{"formula": "AlSiO3", "sg": "P-31m", "xc": "HSE06", "calculated E_g [eV]": 6.8}
{"formula": "Ag2Al2Te3S", "sg": "C2", "xc": "HSE06", "calculated minimum direct energy gap [eV]": 2.16}
{"formula": "Fe5Ga3Ge2", "sg": "Cmcm", "xc": "r2SCAN", "density [g/cm3]": 7.64, "energy relative to competing phases [meV per atom]": 45, "E_coh per atom [eV per atom]": 4.01, "total DOS at the Fermi energy [per eV per atom]": 0.36}
{"formula": "Ca3PBr3", "sg": "Pm-3m", "xc": "AFQMC on the volume (with the RPA's size correction)", "auxiliary-field QMC bulk modulus B [GPa]": 40.6, "AFQMC equilibrium volume [Å^3/atom]": 28.55, "AFQMC volume correction [%]": 0.6}
{"formula": "L12 HfRh3", "xc": "r2SCAN", "density [g/cm3]": 13.49, "energy relative to competing phases [meV per atom]": -96, "total DOS at the Fermi energy [per eV per atom]": 0.80}
{"formula": "Cs2HgSe2", "sg": "Pbam", "xc": "r2SCAN+rVV10", "density [g/cm3]": 5.19, "energy relative to competing phases [meV per atom]": -37, "E_coh per atom [eV per atom]": 2.59}
{"formula": "AgAl3As2Te2", "sg": "P-4m2", "xc": "r2SCAN+rVV10", "rigidity modulus [GPa]": 25, "elastic modulus (E) [GPa]": 66}
{"formula": "Mo6Co7 mu phase", "xc": "r2SCAN with spin-orbit coupling, self-consistent", "magnetic anisotropy energy density K calculated self-consistently with r²SCAN [MJ/m³]": -0.92, "MAE per magnetic atom (r2SCAN, self-consistent) [meV]": -0.1368}
{"formula": "H2S3", "sg": "Fdd2", "xc": "evGW0", "calculated E_g [eV]": 5.6}
{"formula": "LiCdSb (10-10)", "sg": "P63mc", "xc": "r2SCAN", "remark": "may be polar", "γ_surf [J/m2]": 0.6}
{"formula": "MnNi3Ge2", "sg": "P21/m", "case": "double counting: fixed, bands: pbesol, kelvin: 600", "xc": "PBEsol+DMFT at 600 K with a fixed double counting, paramagnetic", "DMFT gap in the paramagnetic phase [eV]": 0.0, "largest long-time local moment (z component, paramagnetic DMFT) [μB]": 3.14, "maximum DMFT instantaneous local moment √⟨m_z²⟩ [μB]": 3.38}
{"formula": "Nb3GaC2", "sg": "P63/mmc", "xc": "r2SCAN", "rigidity modulus [GPa]": 140, "elastic modulus (E) [GPa]": 346}
{"formula": "Sr5Cr5O14", "sg": "R-3m", "xc": "r2SCAN+U", "largest site-resolved magnetic moment [μB]": 2.30, "saturation magnetisation μ_0M_s [T]": 0.00, "spin polarization ratio at the Fermi energy (absolute value) [%]": 99, "energy of the lowest non-ferromagnetic order relative to the ferromagnetic state [meV per magnetic atom]": -68}
{"formula": "Fe6CoAl (111)", "sg": "P4/mmm", "xc": "r2SCAN", "vacuum work function [eV]": 4.2}
{"formula": "Lu3Mn4Ge4 (011)", "sg": "Immm", "xc": "r2SCAN", "vacuum work function [eV]": 3.3}
{"formula": "GdZnSn", "sg": "P63/mmc", "xc": "r2SCAN", "largest site-resolved magnetic moment [μB]": 7.14, "saturation magnetisation μ_0M_s [T]": 0.00, "spin polarization ratio at the Fermi energy (absolute value) [%]": 0.00, "energy of the lowest non-ferromagnetic order relative to the ferromagnetic state [meV per magnetic atom]": -10}
{"formula": "K2CaBr4 (001)", "sg": "Pbam", "xc": "r2SCAN", "γ_surf [J/m2]": 0.2}
{"formula": "POBr3", "sg": "Pnma", "case": "(210) surface", "xc": "r2SCAN+rVV10", "γ_surf [J/m2]": 0.1}
{"formula": "SrAg8Ga4", "sg": "I4/mmm", "xc": "r2SCAN", "mean atomic volume [Å^3/atom]": 19}
{"formula": "TlYTe4", "sg": "P4/nbm", "xc": "HSE06, with r2SCAN's spin-orbit correction", "calculated band-gap energy (E_g) in the PV cell [eV]": 0.44}
{"formula": "K3YF6", "sg": "P21/c", "xc": "HSE06", "calculated E_g [eV]": 8.7}
{"formula": "Rb2Na4Co2O5", "sg": "P42/mnm", "xc": "r2SCAN+rVV10", "calculated E_g [eV]": 1.6}
{"formula": "BaPdS2", "sg": "Cmcm", "xc": "r2SCAN", "relative mass loss Δm/m_0 for the first S removal step [%]": 5.9}
{"formula": "Hf4TiC5", "sg": "I4/m", "xc": "r2SCAN", "density [g/cm3]": 11.31, "energy relative to competing phases [meV per atom]": 34, "E_coh per atom [eV per atom]": 7.85, "total DOS at the Fermi energy [per eV per atom]": 0.12}